Simulation summary

| crystal | space group | system | theory | remark | result |
|---|---|---|---|---|---|
| bond scission of adsorbed CH₃CH₂CH₂ that gives CH₃CH₂CH* and H* on platinum (111) | - | - | harmonic transition-state theory on r2SCAN+rVV10//rev-vdW-DF2 | the same calculation in rev-vdW-DF2 missed its lab check on barriers | log10 of the forward rate constant in s⁻¹ (200 °C) 7.5; log10 of the forward rate constant in s⁻¹ (300 °C) 8.4; log10 of the forward rate constant in s⁻¹ (400 °C) 9.1; log10 of the backward rate constant in s⁻¹ (300 °C, per site at unit coverages) 6.0 |
| cluster of 6 copper atoms on the (0001) face of α-Al₂O₃ fluorinated with 15.3 bridging fluorine atoms per square nanometer | - | no reaction with the surface | rev-vdW-DF2 | the same calculation in r2SCAN+rVV10 missed its lab check | energy of the heaped or upright form less the flat-lying form 0.24 eV |
| amorphous oxide of In and Zn in the atomic ratio 1:3 | - | nearest metal to an H on metal at an O vacancy holding one H (charge -1; with two electrons trapped on metals) | HSE06 ΔSCF on r2SCAN geometries | not checked against measurements; a learned potential made the glass; most sites may ionize in a larger cell; some sites include a lasting rearrangement of the glass; most sites are probably less stable than at charge +1 | scatter (1σ) of the core-level Zn 2p binding-energy shift (over 8 sites where that is Zn) 0.30 eV |
| cubic zirconium nitride | Fm3̄m, No. 225 | C randomly substituted for N, N-site fraction 6%, overall site fraction 2.9/100 | DFT-PBEsol | - | density of states at the Fermi level 0.35 states/(eV atom) |
| gas-phase dissociative ionization e⁻ + BMe3(OH2) → BMe2(OH2) + CH3⁺ + 2 e⁻ | - | - | B2GP-PLYP-D3(BJ)//ωB97X-D3(BJ) | not checked against measurements | thermochemical threshold energy at 0 K 13.96 eV |
| polar Pca2₁ phase of ZrO₂ with 3.12 cat.% Co and compensating vacancies on 1.56% of O sites | - | zero stress, single Zr₃₁CoO₆₃ SQS, single domain, axis 1 ∥ long axis, axis 3 ∥ P (fluorite reference) | r2SCAN+rVV10 | not checked against measurements | piezoelectric constant e33 -1.52 C/m²; piezoelectric constant e31 -1.54 C/m²; piezoelectric constant e32 -1.91 C/m²; piezoelectric constant e15 -0.24 C/m²; piezoelectric constant e24 0.70 C/m² |
| gaseous GaF3(NCMe)⁻ | - | doublet, anion of: (acetonitrile)trifluorogallium | ωB97X-D3(BJ) | - | Hirshfeld charge on the Ga atom 0.57 e; Hirshfeld charge on each F atom -0.39 e; Hirshfeld charge on the acetonitrile ligand -0.40 e; Hirshfeld spin population on the Ga atom 0.05; Hirshfeld spin population on each F atom 0.00; Hirshfeld spin population on the acetonitrile ligand 0.94 |
| SiO₂/Si(110) interface | - | O atom (bonded to 1 H at 0.97 Å and 2 Si at 1.74 to 1.87 Å; bonded to the added H; 1.0 Å into the amorphous SiO2 from the interface) at interstitial H (charge +1; 1.2 Å into the amorphous SiO2 from the interface) in a stack | r2SCAN ΔSCF on HSE06 geometries | atoms' shifts narrowly missed their lab check; one small model of the interface | core-level O 1s binding-energy shift (relative to the mean line inside the amorphous SiO2 without the defect) 2.34 eV |
| gaseous O2 | - | name: oxygen | r2SCAN-D4//ωB97X-D3(BJ) | - | adiabatic ionization energy 12.46 eV |
| pair of neutral Y and Sb atoms in vacuum | - | energies in the center-of-mass system, collision at zero impact parameter, lowest state found | scalar-relativistic MP2 | not checked against measurements | distance of closest approach (at 1 eV) 2.106 Å; distance of closest approach (at 3 eV) 2.021 Å; distance of closest approach (at 10 eV) 1.809 Å; distance of closest approach (at 100 eV) 1.229 Å; distance of closest approach (at 300 eV) 0.950 Å; distance of closest approach (at 1000 eV) 0.700 Å |
| cubic gallium phosphide | F4̄3m, No. 216 | substitutional Ca on the Ga sublattice at an anti-phase boundary on (110), after in-plane sliding from the ideal configuration, defect charge -1, with respect to the same defect in the bulk | r2SCAN (VASP) | not checked against measurements; the reference site may not be converged | site energy (0.9 Å from the fault's middle, beside 3 P and 1 Ga) 0.374 eV; site energy (2.9 Å from the fault's middle, beside 4 P) -0.354 eV; site energy (4.9 Å from the fault's middle, beside 4 P) 0.026 eV; site energy (6.8 Å from the fault's middle, beside 4 P) -0.199 eV |
| wurtzite Al0.75Sc0.25N with Y on 16.7% of the cation sites | - | stress-free, one quasi-random Al28Sc12Y8N48 cell | r2SCAN+rVV10 | - | density 3.766 g/cm³; effective polar phonon frequency (perpendicular to c) 562 cm-1; effective polar phonon frequency (along c) 445 cm-1 |